Computed values

Compound  Space group  System  Functional  Remark  Result
orthorhombic Al9Nb2Ta  Immm, No. 71  V_Nb^0, cell size N_atoms = 36  vdW-DF-cx  -  density of states within about 0.4 eV of the Fermi level 0.219 states/eV per atom
monoclinic ordered MoS0.75Te1.25  Pm, No. 6  -  r2SCAN+rVV10  -  density of states within about 0.4 eV of the Fermi level 0.324 states/eV per atom
tetragonal Al6Co5Ru  P4/mmm, No. 123  Ir_Co (site 1 of 3), 1 in every 10 substituted  LDA  -  density of states within about 0.4 eV of the Fermi level 0.426 states/eV per atom
orthorhombic Bi2La  Cmce, No. 64  -  PBEsol  doubtful  density of states within about 0.4 eV of the Fermi level 0.463 states/eV per atom
orthorhombic NbCr5C6  Pmmm, No. 47  -  LDA  -  density of states within about 0.4 eV of the Fermi level 0.847 states/eV per atom; spin polarisation near the Fermi level 26.16 %; largest spin moment on one atom 0.916 μB
tetragonal Ni4Pd2PtMn  P4mm, No. 99  Ag_Pt, 1 in every 4 substituted  r2SCAN+rVV10  -  density of states within about 0.4 eV of the Fermi level 0.868 states/eV per atom; spin polarisation near the Fermi level -56.62 %; net spin moment of the cell 31.22 μB; largest spin moment on one atom 3.795 μB
hexagonal MoTiS4  P-6m2, No. 187  Se_S (next to 3 Mo), 1 in every 16 substituted  r2SCAN+D3(BJ)  -  density of states within about 0.4 eV of the Fermi level 0.184 states/eV per atom
orthorhombic Nb2Si3C5  Imm2, No. 44  -  vdW-DF-cx  -  density of states within about 0.4 eV of the Fermi level 0.489 states/eV per atom
rhombohedral Ta2NbTi2C5  R3m, No. 160  -  PBE  -  density of states within about 0.4 eV of the Fermi level 0.297 states/eV per atom
trigonal WTaSSe3  P3m1, No. 156  Fe_W, 1 in every 4 substituted  r2SCAN  -  density of states within about 0.4 eV of the Fermi level 0.482 states/eV per atom; spin polarisation near the Fermi level 24.11 %; net spin moment of the cell 1.928 μB; largest spin moment on one atom 2.855 μB
face-centered cubic Mg  -  V_Mg^0, cell size N_atoms = 27  RPBE  -  density of states within about 0.4 eV of the Fermi level 0.515 states/eV per atom
monoclinic ZrHf2CN2  Pm, No. 6  -  PBEsol  -  density of states within about 0.4 eV of the Fermi level 0.269 states/eV per atom; energy of mixing from Hf2ZrN3 and Hf2ZrC3 in the P2/m structure -35.68 meV/atom
trigonal ordered W0.375Mo0.625N  P3m1, No. 156  O_N (site 5 of 8), 4.17% O-doped  AM05  -  density of states within about 0.4 eV of the Fermi level 0.424 states/eV per atom
hexagonal Al3InC3  P-6m2, No. 187  -  LDA  -  density of states within about 0.4 eV of the Fermi level 0.254 states/eV per atom
TiMoSe4  -  sheet  MS2  -  density of states within about 0.4 eV of the Fermi level 0.522 states/eV per atom
monoclinic Cr2Nb2CN  P21/m, No. 11  V_Cr^0 (next to 1 C), cell size N_atoms = 24  r2SCAN+rVV10  -  density of states within about 0.4 eV of the Fermi level 0.449 states/eV per atom